First-principles data

Hf₄ZnSnN₂ (P6̄m2) | LDA+SOC | density of states within about 0.2 eV of the Fermi energy 0.350 states/eV per atom
C11b Cr₂Al (I4/mmm), -1% uniaxial strain along [100] | DFT-PBEsol | density of states within about 0.2 eV of the Fermi energy 0.860 states/eV per atom | ⟨vF⟩ 2.708 10⁵ m/s | energy relative to the unstrained structure 1.135 meV per atom | uniaxial stress (+ tensile, − compressive) -3.044 GPa
chalcopyrite BeSiAs₂ (I4̄2d) | GW (G₀W₀@PBEsol) | calculated smallest valence-to-conduction band gap at the same k-point 1.561 eV
Au2InCuSb2 (R3m) | rev-vdW-DF2 | calculated Eg 0.00 eV
CNH₆F (R3m), +1.5% biaxial strain in the (0001) plane | HSE06+BSE | binding energy of the first direct exciton 2.027 eV | lowest dipole-allowed exciton energy 6.430 eV | n_BSE(589 nm) 1.497
MgBi₄O₈ (P1̄), +1% biaxial strain in the (001) plane | PET-OMAD-S+D3(BJ) (machine-learned potential) | frequency of the lowest Γ-point optical mode (negative values denote imaginary frequencies) 54.44 1/cm
Sc₂Au₂C (R3̄m) | DFT-PBEsol | frequency of the lowest Γ-point optical mode (negative values denote imaginary frequencies) 58.94 1/cm
Mg2SnGeO6 (R3) | DFT-r2SCAN | ρ 5.336 g/cm^3 | mean NN distance 1.952 Å | a 5.117 Å | c 13.83 Å | average bond length from Ge to its 6 closest atoms 1.925 Å | average bond length from Sn to its 6 closest atoms 2.072 Å
CsRbCaCl₄ (I4mm), -1.2% biaxial strain in the (001) plane | DFT-HSE06 | calculated smallest valence-to-conduction band gap at the same k-point 6.475 eV
Au2CdSiSe2Te2 (C2) | AM05 | mean atomic volume 26.6 Å3/atom
SiCl₄ (C2/c), at 3 GPa | PET-MAD-S 1.6+D3(BJ) (machine-learned potential) | frequency of the lowest Γ-point optical mode (negative values denote imaginary frequencies) 66.24 1/cm
ZnTiF₆ (Fm3̄m) | DFT-HSE06 | mean atomic volume 14.7 Å3/atom
FeAu₂Cu (P4/mmm) | DFT-PBEsol | density of states within about 0.2 eV of the Fermi energy 0.647 states/eV per atom | ⟨vF⟩ 4.823 10⁵ m/s | spin polarisation near the Fermi level -52.98 % | modulus of rigidity (Hill average) 42.10 GPa | Young's modulus E in the Hill approximation 116.8 GPa | elastic stiffness c11 203.5 GPa
Ag2B2SeTe3 (C2), -1.5% biaxial strain in the (001) plane | PET-OMat-S (machine-learned potential) | mean atomic volume 22.9 Å3/atom
B₄Al₃Sb₄As₃ (R3m) | MACE-MPA-0 (machine-learned potential) | B0 84 GPa
CaBiO2I (I4mm), on the lattice of PbBiO2I | DFT-HSE06 | strong-absorption onset (α = 10 μm⁻¹) 3.850 eV | spectral reflectance at 589 nm 14.46 % | refractive index at 589 nm 2.228 | imaginary refractive index (589 nm) 0.000 | refractive index at 193 nm 2.647 | imaginary refractive index (193 nm) 1.292
Au2PtZn4 (R-3m) | PET-MAD-S 1.6 (machine-learned potential) | mean atomic volume 16.3 Å3/atom
PbZrF₆ (Fm3̄m) | evGW0@r2SCAN | calculated smallest valence-to-conduction band gap at the same k-point 9.642 eV
Pb₂CdS₂Se (P3m1) | PET-MAD-S 1.6 (machine-learned potential) | E_form -0.69 eV/atom
SrCuO₆I (P312), +1.5% uniaxial strain along [1-100], other dimensions held | AM05 (remark: doubtful) | energy relative to the unstrained structure 1.515 meV per atom | uniaxial stress (+ tensile, − compressive) 2.358 GPa
ordered FeSi₀.₇₅Ge₀.₂₅ (Im3̄m) | PET-OMat-S (machine-learned potential) | transverse sound velocity vt of the polycrystalline aggregate 3.880 km s⁻¹ | Debye temperature (elastic) 582.1 K
Ga₂AlBP₄ (P3m1) | DFT-r2SCAN | frequency of the lowest Γ-point optical mode (negative values denote imaginary frequencies) 73.96 1/cm | directionally averaged lattice thermal conductivity κL at 300 K 20.44 W/(m·K) | in-plane (⊥ c) lattice thermal conductivity at 300 K 21.26 W/(m·K) | lattice thermal conductivity parallel to c (300 K) 18.80 W/(m·K) | isotropic average of the lattice thermal conductivity tensor at 300 K in the absence of isotopic disorder 20.96 W/(m·K)
HfTiAg (P4/nmm) | DFT-r2SCAN | calculated Eg 0.00 eV
RhCu3 (Pmm2) | AM05 (remark: doubtful) | ⟨vF⟩ 3.525 10⁵ m/s